{"compound": "LaCuO3", "space_group": "R-3c, rhombohedral", "system": "point defect Zr_Cu, 1/8 substitution", "method": "PBEsol+DMFT", "long-time d-shell moment in the paramagnet (maximum over sites) [μ_B]": 0.351, "max. d-shell μ_inst [μ_B]": 0.969}
{"compound": "(100) BaIr2In5 surface", "space_group": "Immm, orthorhombic", "system": "thickness t = 10.9 Å", "method": "optPBE-vdW", "DOS near E_F (about ±0.2 eV) [states/eV per atom]": 0.566}
{"compound": "Sr3CuPtO6", "space_group": "C2/c, monoclinic", "method": "LDA+U", "remark": "not the ground state", "maximum local spin moment [μ_B]": 0.583}
{"compound": "(110) GaSn2Bi surface", "space_group": "I-42d, tetragonal", "system": "thickness t = 9.1 Å", "method": "DFT (PBEsol)", "γ_surf [J m⁻²]": 0.5}
{"compound": "NiAgZn4", "system": "(100) film, about 13 Å thick ({001} on the underlying tetragonal axes), with Cd for the outermost Zn", "method": "optPBE-vdW", "work function φ [eV]": 4.1}
{"compound": "InBiS", "system": "Te substituting for S in a sheet, 1 in 12", "method": "PET-OMAD-S (machine-learned potential)", "substitution energy E_sub [eV]": 0.5}
{"compound": "BaSr2CaTe4", "space_group": "P2/m, monoclinic", "system": "point defect Bi_Te (next to 2 Ba, 1 Ca and 3 Sr), 1/16 substitution", "method": "DFT (PBEsol)", "substitution energy E_sub [eV]": 2.7}
{"compound": "Rb2PdSSe", "space_group": "Cmc21", "method": "PET-MAD-S 1.6 (machine-learned potential)", "lowest zone-center optical phonon frequency (negative if imaginary) [1/cm]": 14.86}
{"compound": "MoCu4", "space_group": "I4/mmm", "method": "HSE06 hybrid DFT", "calculated E_g [eV]": 0.0}
{"compound": "(101) Ti4FeRh surface", "space_group": "P4/mmm, tetragonal", "system": "thickness t = 8.6 Å", "method": "BEEF-vdW", "work function φ [eV]": 3.5}
{"compound": "(110) NaTaN2 surface", "space_group": "I-42d, tetragonal", "system": "thickness t = 11.3 Å", "method": "DFT (PBEsol)", "electron affinity χ [eV]": 2.9}
{"compound": "(010) ZrMo2B4 surface", "space_group": "Immm, orthorhombic", "system": "thickness t = 8.2 Å", "method": "r2SCAN meta-GGA", "average nearest-neighbour interatomic distance [Å]": 2.049, "film thickness measured between the outermost atomic centers [Å]": 6.725, "minimum atomic pair distance r_min [Å]": 1.805}